First-principles data

trigonal HfZrTi2S8 (No. 156), -1% strain applied along the [11-20] axis
functional: MACE-MPA-0+D3(BJ) (machine-learned potential)
remark: without LO-TO splitting
highest phonon wavenumber at q = 0 (without LO–TO splitting): 350 cm-1

orthorhombic HfWTi2C4 (No. 47)
functional: PBEsol
remark: without LO-TO splitting
highest phonon wavenumber at q = 0 (without LO–TO splitting): 727 cm-1